SnAu2Na3 (#42) was studied in r²SCAN, where its formation energy equals -0.3 eV/atom.
Within GGA-PBEsol, Ir4Mn (#87) is found to have a formation energy of -0.1 eV/atom.